With transition-state theory on optB88-vdW//r²SCAN+rVV10 (no better than guessing on published processes), we obtain for the initial uptake of tetrakis(dimethylamido)zirconium with no inhibitor on clean Cu(111) vs. amorphous SiO2 with 4.1 OH/nm² (precursor supplied at 10 Pa) (remark: r2SCAN+rVV10 missed its lab check on sticking probabilities; first steps on ideal surfaces, not a film's selectivity; one patch of a glass that a learned potential made; the slab has a lower form; this approach missed its lab check on selectivity; uptake on Cu(111) may be too high; uptake on SiO2 may be too high) a log10 of the relative uptake rate on Cu(111) versus SiO2 at 150 °C of 0.0, a log10 of the relative uptake rate on Cu(111) versus SiO2 at 250 °C of -0.1 and a log10 of the relative uptake rate on Cu(111) versus SiO2 at 350 °C of -0.9.